Calculated properties

We ran RPBE + transition-state theory with a kT/h prefactor on a Si dangling bond (backed by two Si and one Ge, a centre of the Pb family) near the interface of SiO₂ on biaxially strained Si₀.₇₅Ge₀.₂₅(001) (in-plane lattice constant of Si) (0.9 Å into the Si0.75Ge0.25 from interface 1, total charge 0, reaction: Si-H → bare Si + H in a nearby bond) (remark: one path at one site in one model; more than one step, with one saddle converged; the products have a lower arrangement; the same calculation in HSE06 missed its lab check) and found that its log10 kr (s⁻¹, ZPE-corrected, T = 125 °C) is 7.7 and its log10 kr (s⁻¹, ZPE-corrected, T = 400 °C) is 10.1.